{"compound": "GaCu2Ti (110) surface", "space_group": "Fm-3m", "system": "8.4 Å film", "method": "r²SCAN+D3(BJ)-ATM", "surface energy [J/m2]": 2.02}
{"compound": "W2IrRh", "space_group": "I4/mmm", "system": "(100) surface, 5.8 Å film", "method": "HSE06", "remark": "doubtful: it includes the strain energy of another functional's geometry", "surface energy [J/m2]": 3.78}
{"compound": "Ru6Ti5Sb (001) surface", "space_group": "Immm", "system": "6.5 Å film", "method": "HSE06", "remark": "doubtful: it includes the strain energy of another functional's geometry", "surface energy [J/m2]": 3.15}
{"compound": "GaAu2Zr (110) surface", "space_group": "Fm-3m", "system": "4.6 Å film", "method": "PBEsol+SOC", "surface energy [J/m2]": 1.20}
{"compound": "Al3Au2IrZrHf2 (010) surface", "space_group": "Amm2", "system": "17.5 Å film", "method": "r2SCAN", "surface energy [J/m2]": 1.99}
{"compound": "ordered Zr0.75Ti0.25N (100) surface", "space_group": "I4/mmm", "system": "6.7 Å film", "method": "HSE06", "remark": "doubtful: it includes the strain energy of another functional's geometry", "surface energy [J/m2]": 1.44}
{"compound": "NiMoTiHf (110) surface", "space_group": "P4mm", "system": "6.7 Å film", "method": "optPBE-vdW", "remark": "doubtful: it includes the strain energy of another functional's geometry", "surface energy [J/m2]": 2.16}
{"compound": "Ta2Ge (100) surface", "space_group": "Pnma", "system": "10.2 Å film", "method": "PET-OMAD-S (machine-learned potential)", "surface energy [J/m2]": 2.98}
{"compound": "In4AuNi2 (10-11) surface", "space_group": "R-3m", "system": "3.6 Å film", "method": "PET-OMat-S (machine-learned potential)", "surface energy [J/m2]": 0.65}
{"compound": "Ga3NiRh2Hf3 (10-10) surface", "space_group": "P-62m", "system": "12.3 Å film", "method": "r²SCAN+rVV10", "surface energy [J/m2]": 2.48}
{"compound": "W5Ta3 (110) surface", "space_group": "P4/mmm", "system": "4.5 Å film", "method": "HSE06", "remark": "doubtful: it includes the strain energy of another functional's geometry", "surface energy [J/m2]": 3.42}
{"compound": "CuBaSi (11-20) surface", "space_group": "P-6m2", "system": "10.3 Å film", "method": "LDA", "remark": "doubtful: it includes the strain energy of another functional's geometry", "surface energy [J/m2]": 0.89}
{"compound": "Zn2MgS2Se (100) surface", "space_group": "Imm2", "system": "5.8 Å film", "method": "r2SCAN", "surface energy [J/m2]": 0.55}
{"compound": "Sc4GaC2Bi (11-20) surface", "space_group": "P-6m2", "system": "8.4 Å film", "method": "PET-OMat-S (machine-learned potential)", "surface energy [J/m2]": 1.14}
{"compound": "SnGa2Te (110) surface", "space_group": "I-42d", "system": "10.9 Å film", "method": "HISS+SOC", "remark": "doubtful: it includes the strain energy of another functional's geometry", "surface energy [J/m2]": 0.54}
{"compound": "Zn3Cu2PtHf3 (10-10) surface", "space_group": "P-62m", "system": "17.7 Å film", "method": "r²SCAN+SOC", "remark": "doubtful: it includes the strain energy of another functional's geometry", "surface energy [J/m2]": 2.23}
{"compound": "Sr3Au2Ge2", "space_group": "C2/m", "system": "(001) surface, 14.5 Å film", "method": "PET-OMAD-S (machine-learned potential)", "surface energy [J/m2]": 0.76}
{"compound": "Nb4NiAs", "space_group": "P4/mcc", "system": "(101) surface, 3.9 Å film", "method": "PBEsol", "surface energy [J/m2]": 2.12}
{"compound": "WC-type HfS", "space_group": "P-6m2", "system": "(11-20) surface, 8.4 Å film", "method": "PBEsol", "surface energy [J/m2]": 2.09}
{"compound": "Al2PtBa (001) surface", "space_group": "Cmcm", "system": "3.7 Å film", "method": "PBEsol", "surface energy [J/m2]": 1.13}
{"compound": "BiCaO2Cl (010) surface", "space_group": "P2_1/m", "system": "4.1 Å film", "method": "r²SCAN+D4+SOC", "remark": "doubtful: it includes the strain energy of another functional's geometry", "surface energy [J/m2]": 0.58}
{"compound": "InRh2Zr2 (100) surface", "space_group": "P4/mbm", "system": "3.7 Å film", "method": "r2SCAN", "surface energy [J/m2]": 1.84}
{"compound": "Pd8Ta (100) surface", "space_group": "I4/mmm", "system": "4.1 Å film", "method": "PET-MAD-S 1.6 (machine-learned potential)", "surface energy [J/m2]": 1.94}
{"compound": "In2B2PAs3 (010) surface", "space_group": "Cm", "system": "9.3 Å film", "method": "r²SCAN+D3(BJ)-ATM", "surface energy [J/m2]": 0.39}